At the r2SCAN+DMFT at 600 K with a fixed double counting, paramagnetic level, Sn3Rh3Fe2Ti3 [P3m1] (double counting: fixed, bands: r2scan, kelvin: 600) shows an energy gap from paramagnetic DMFT of 0.0 eV, a max. long-lived local moment mz (DMFT, PM phase) of 0.91 μB and a largest equal-time local moment along one axis in DMFT of 1.83 μB. At the r2SCAN+D4 level, the (100) surface of W2O5I2 [C2/c] shows a surface energy σ of 0.11 J m⁻². According to r2SCAN, MgNb2Si [P42/n] has an average volume per atom of 17.5 Å3/atom. According to r2SCAN+U, Ni5SnO4(BO3)2 [P21/c] has a ΔEf of -1.75 eV per atom. According to the RPA on formation and cohesion (on r2SCAN's orbitals), Zr2CN4 [P63/mmc] has a RPA cohesive energy of 6.54 eV per atom. At the r2SCAN level, Ru4Fe3Cr [P4/mmm] shows an average volume per atom of 13.1 Å3/atom. At the r2SCAN+U level, HfCu2O5 [P21] shows an average volume per atom of 10.7 Å3/atom. At the r2SCAN level, Ga6Fe6Mn [Immm] shows a net magnetic moment μ of 1.31 μB/atom.